First-principles data

## MgO₄Pd₃ [#223]
HSE06 results
mean atomic volume: 11 Å3/atom

## AgCuP₄ [#4]
the study of doping limits (r²SCAN, against HSE06's band edges) results
E_pin(p-type) − E_VBM: -0.94 eV
n-type dopability limit below the conduction-band minimum (CBM): 0.51 eV

## FeGe₂O₁₆TaTi₄ [#12]
r²SCAN+U results
magnetization M: 0.0 μB per atom

## CaO₆PtSn₂ [#65]
r²SCAN results
mean linear thermal expansion coefficient at room temperature within the full quasi-harmonic approximation (r2SCAN): 6.1 ppm/°C
percentage of the positive CTE contribution offset by negative-Grüneisen modes at room temperature (r2SCAN): 3 %
lattice heat conductivity over linear thermal expansivity (λ_lat/α) at room temperature with the r2SCAN functional: 3.18 MW/m